Computed values

gaseous Zr(allyl)Cl3⁻, doublet, anion of: (allyl)trichlorozirconium / ωB97X-D3(BJ) / smallest Cl-Zr-allyl angle: 106 degrees / largest Cl-Zr-allyl angle: 118 degrees